Simulation summary

r2SCAN+rVV10 run on pristine W(110), reaction HfCp(NMe2)3 → C11H22HfN3* + H* (by C-H scission; HfCp(NMe2)3 = (cyclopentadienyl)tris(dimethylamido)hafnium) at a full inhibitor layer of benzaldehyde (bound by benzaldehyde → C7H5O* + ½ H2; 2.0 per nm²), less one molecule per cell,, slab cell with a surface area of 1.48 nm² (remark: not checked against measurements; an unconfirmed saddle) finished: ΔETS (vs. separated reactants) = -1.80 eV, Ea from the adsorbed state = 0.58 eV, TS energy on the inhibited surface relative to that on the uninhibited surface, each at its best site = 1.42 eV
r2SCAN+rVV10 run on hydroxylated monoclinic ZrO2(-111) with 4.5 bridging OH nm⁻², reaction Ru(tmm)(CO)3 → Ru(tmm)(CO)2* + CO (Ru(tmm)(CO)3 = tricarbonyl(trimethylenemethane)ruthenium) at a full inhibitor layer of trimethoxy(propyl)silane (bound by Si(nPr)(OMe)3 + H* → SiC5H13O2* + CH4O; 2.3 per nm²), slab cell with a surface area of 1.33 nm² (remark: not checked against measurements; from a constrained structure, not a true saddle) finished: ΔETS (vs. separated reactants) = 4.99 eV, Ea from the adsorbed state = 5.51 eV, TS energy on the inhibited surface relative to that on the uninhibited surface, each at its best site = 4.29 eV
ωB97M-V//r2SCAN+rVV10 run on a-SiO2 with a surface OH coverage of 4.1 per nm², reaction [C5H9O2]* + Mo(CO)6 → [C5H9O2]Mo(CO)5* + CO at a full inhibitor layer of pivalic acid (bound by tBuCOOH + OH* → C5H9O2* + H2O; 2.8 per nm²), slab cell with a surface area of 1.45 nm² (remark: not checked against measurements; one patch of a glass that a learned potential made; the slab has a lower form) finished: ΔETS (vs. separated reactants) = 0.81 eV, Ea from the adsorbed state = 1.41 eV, energy of the adsorbed products relative to the separated reactants = 0.44 eV, E(separated products) − E(separated reactants) = 0.39 eV
rev-vdW-DF2//r2SCAN+rVV10 run on Cu2O(100) with 5.6 bridging OH per nm² (a model of copper's native oxide), reaction O-[C6H11]* + Hf(NMe2)4 → O-Hf(NMe2)3* + [C6H11]NMe2 (Hf(NMe2)4 = tetrakis(dimethylamido)hafnium) at a full inhibitor layer of 3-hexyne (bound by hexyne + H* → C6H11*; 2.8 per nm²), less one molecule per cell,, 1.43 nm² cell (remark: not checked against measurements; an unconfirmed saddle) finished: ΔETS (vs. separated reactants) = 1.01 eV, Ea from the adsorbed state = 1.72 eV
r2SCAN on r2SCAN+rVV10 geometries run on organosilicate glass (SiCOH) with one methyl group to three Si (modelled as Si30C10O55H30), reaction Si-CH3 + HCl → Si-Cl + CH4 of one molecule with one Si-CH3 bond, at one 1.83 Å bond picked as typical, with the attacked Si bonded to 3 O and 1 C, and the leaving C to 3 H and 1 Si at angles of 109°, 111° and 112° to the bond (remark: barely checked against measurements; the glass is a bond-switching model; probably about 0.2 eV too low, to judge by coupled cluster on molecules) finished: ETS (vs. free gas + empty glass) = 1.97 eV, activation barrier ΔE‡ referenced to the molecule's most stable precursor state at the bond = 1.97 eV
ωB97M-V//r2SCAN+rVV10 run on amorphous Si3N4 with 4.3 NH2 and 4.3 NH per nm², reaction Ru(tmm)(CO)3 → Ru(tmm)(CO)2* + CO (Ru(tmm)(CO)3 = tricarbonyl(trimethylenemethane)ruthenium) at a full inhibitor layer of benzoic acid (bound by PhCOOH + NH2* → C7H5O2* + NH3; 4.3 per nm²), less one molecule per cell,, 1.16 nm² cell (remark: not checked against measurements; a higher saddle may lie on the way; from a constrained structure, not a true saddle; its edge-sharing tetrahedra may be unusually reactive; one patch of a glass that a learned potential made; the slab has a lower form) finished: ΔETS (vs. separated reactants) = 2.17 eV, Ea from the adsorbed state = 2.82 eV, TS energy on the inhibited surface relative to that on the uninhibited surface, each at its best site = 1.32 eV
optB88-vdW//r2SCAN+rVV10 run on pristine Ru(0001), reaction Ru(tmm)(CO)3 → Ru(tmm)(CO)2* + CO* (Ru(tmm)(CO)3 = tricarbonyl(trimethylenemethane)ruthenium) at a full inhibitor layer of CF3COOH (bound by CF3COOH → C2O2F3* + ½ H2; 6.3 per nm²), slab cell with a surface area of 1.57 nm² (remark: not checked against measurements; a structure isn't fully relaxed; a surface atom is drawn up, over an unknown barrier; its electronic state is in doubt; other bonds change too; the inhibitors move aside, over an unknown barrier; the top may be a constrained point on the way into the layer) finished: ΔETS (vs. separated reactants) = 5.34 eV, TS energy on the inhibited surface relative to that on the uninhibited surface, each at its best site = 8.49 eV
optB88-vdW//r2SCAN+rVV10 run on model of the native oxide film on cobalt, wurtzite CoO(0001) with bridging OH at a surface density of 5.7 nm⁻², reaction [C5H7O2]* + Ru(EtCp)2 → EtCp* + [C5H7O2]Ru(EtCp)* (Ru(EtCp)2 = bis(ethylcyclopentadienyl)ruthenium) at a full inhibitor layer of acetylacetone (enol) (bound by Hacac + OH* → C5H7O2* + H2O; 2.8 per nm²), slab cell with a surface area of 1.40 nm² (remark: not checked against measurements; a structure isn't fully relaxed; from a constrained structure, not a true saddle; this method nearly closes the oxide's gap) finished: ΔETS (vs. separated reactants) = 5.00 eV, Ea from the adsorbed state = 6.02 eV
HSE06-D3(BJ)//r2SCAN+rVV10 run on a-Al2O3 with a surface OH coverage of 7.2 per nm², reaction O-[C3H9Si]* + MoO2Cl2 → O-MoO2Cl* + [C3H9Si]Cl at a full inhibitor layer of hexamethyldisilazane (bound by SiMe3(NHSiMe3) + H* → SiC3H9* + SiC3H11N; 2.7 per nm²), less one molecule per cell,, slab cell with a surface area of 1.11 nm² (remark: not checked against measurements; one patch of a glass that a learned potential made; the slab has a lower form) finished: ΔETS (vs. separated reactants) = 0.07 eV, Ea from the adsorbed state = 1.33 eV, energy of the adsorbed products relative to the separated reactants = -0.93 eV, E(separated products) − E(separated reactants) = -0.33 eV
r2SCAN+rVV10 run on pristine Mo(110), reaction MoO2Cl2 → MoOCl2* + O* at a full inhibitor layer of butylamine (bound by BuNH2 → C4H10N* + ½ H2; 5.9 per nm²), less one molecule per cell,, slab cell with a surface area of 1.54 nm² (remark: not checked against measurements; the top may be a constrained point on the way into the layer) finished: ΔETS (vs. separated reactants) = -0.83 eV, TS energy on the inhibited surface relative to that on the uninhibited surface, each at its best site = 4.33 eV
r2SCAN on r2SCAN+rVV10 geometries run on non-crystalline SiC hydrogenated to 42 at.% H (cell formula Si40C44H60), reaction Si-H + H2O → Si-OH + H2 of one molecule with one Si-H bond, typical-bond average, N = 3 (remark: barely checked against measurements; the glass is a bond-switching model; probably about 0.2 eV too low, to judge by coupled cluster on molecules) finished: ETS (vs. free gas + empty glass) = 2.24 eV, activation barrier ΔE‡ referenced to the molecule's most stable precursor state at the bond = 2.33 eV
PBE0-D3(BJ) on r2SCAN+rVV10 geometries run on F-doped silicon oxide (SiOF) with 7 at.% F (amorphous Si36F8O68 model), reaction Si-F + H2O → Si-OH + HF of one molecule with one Si-F bond, for one representative 1.58 Å bond, attacked Si with Si–F 1.58 Å and Si–O 1.60, 1.60 and 1.63 Å, leaving F bonded to 1 Si (remark: barely checked against measurements; the glass is a bond-switching model; probably about 0.2 eV too low, to judge by coupled cluster on molecules) finished: ETS (vs. free gas + empty glass) = 1.04 eV, activation barrier ΔE‡ referenced to the molecule's most stable precursor state at the bond = 1.46 eV
ωB97M-V//r2SCAN+rVV10 run on a-HfO2 with a surface OH coverage of 6.7 per nm², reaction Hf(NMe2)4 → HfC8H24N4(H)* (in which the surface's O-H bond parts, with what it took from the surface in brackets; Hf(NMe2)4 = tetrakis(dimethylamido)hafnium) at a full inhibitor layer of 3-hexyne (bound by hexyne + H* → C6H11*; 2.5 per nm²), less one molecule per cell,, slab cell with a surface area of 1.19 nm² (remark: not checked against measurements; an unconfirmed saddle; one patch of a glass that a learned potential made) finished: ΔETS (vs. separated reactants) = -1.01 eV, Ea from the adsorbed state = 0.17 eV, TS energy on the inhibited surface relative to that on the uninhibited surface, each at its best site = 1.63 eV
r2SCAN+rVV10 run on pristine Cu(111), reaction [C8H20NSi]* + HfCp(NMe2)3 → NMe2* + [C8H20NSi]Hf(C5H5)(NMe2)2* (HfCp(NMe2)3 = (cyclopentadienyl)tris(dimethylamido)hafnium) at a full inhibitor layer of butyl(dimethylamino)dimethylsilane (bound by SiMe2(nBu)(NMe2) → SiC8H20N* + ½ H2; 1.3 per nm²), less one molecule per cell,, slab cell with a surface area of 1.48 nm² (remark: not checked against measurements; from a constrained structure, not a true saddle) finished: ΔETS (vs. separated reactants) = 1.52 eV, Ea from the adsorbed state = 2.79 eV
rev-vdW-DF2//r2SCAN+rVV10 run on Si(100)-(2×1), with one Cl on each dimer atom, etch step (*Ge)SiCl3 + Cl(g) → *Ge• + SiCl4(g) (Cl• breaking the last Si-Ge back bond, from the Si side; once the site has reacted with 2 Cl2; Ge in place of two of the site's Si neighbours), 1.18 nm² cell (remark: r2SCAN+rVV10 missed its lab check on barriers; includes the strain of a crowded layer; semilocal DFT tends to lower or remove radicals' barriers; without the halogen atom's spin-orbit coupling) finished: apparent activation barrier relative to the separated reactants = -0.17 eV
optB88-vdW//r2SCAN+rVV10 run on bare TiN(100), reaction MoOCl4 → MoOCl3* + Cl* at a full inhibitor layer of pyridine (bound by pyridine → C5H4N* + ½ H2; 4.5 per nm²), 1.78 nm² cell (remark: not checked against measurements; its electronic state is in doubt) finished: ΔETS (vs. separated reactants) = -1.64 eV, TS energy on the inhibited surface relative to that on the uninhibited surface, each at its best site = 3.12 eV